Computed values

GFN1-xTB (tight binding) predicts that ordered W0.75Mo0.25Se2 in Imm2 ((010) plane strained biaxially by -4.5%, remaining dimensions unchanged) (remark: doubtful) has an electron effective mass of 0.45 electron masses.
r²SCAN predicts that a sheet of PtTe2 (+2.25% uniaxial strain along a shortest lattice vector, other dimensions held) (remark: doubtful) has an electron effective mass of 0.22 electron masses.
r²SCAN gives WO3 in Cmcm (uniaxially strained by +3.6% along [001]) an electron effective mass of 0.33 electron masses. As measured, unstrained WO3 (P21/c) has an electron mass of 0.9 m_e (298 K, approximate value).
LDA gives Ba2CaTi3O9 in P4/mmm an electron effective mass of 0.56 electron masses.
LDA gives SiH in P-3m1 (-3% biaxial strain in the (0001) plane, other dimensions held) an electron effective mass of 0.28 electron masses.
LDA gives AuCu5Cl6 in R3 (remark: doubtful: it relaxed to a cell whose proportions differ from the given one's by over 8%) an electron effective mass of 0.39 electron masses.
GGA-PBEsol gives ordered Sn0.5Si0.5O2 in Cmmm (under +1.5% shear between [010] and [100]) an electron effective mass of 0.27 electron masses.
PBE+D3(BJ) gives MgGeN2 in R3m (remark: doubtful: the gap is so narrow that the bands may be inverted) an electron effective mass of 0.11 electron masses.